Formula & Space group & Theory & Remark & Enthalpy of mixing ΔH_mix from the Cm end members Zr2Nb3C2N3 and Zr2Nb3Si2N3 [meV per atom] \\
\hline
Zr2Nb3SiCN3 & Cm, #8 & LDA & doubtful: it includes the strain energy of another functional's geometry & 160.7 \\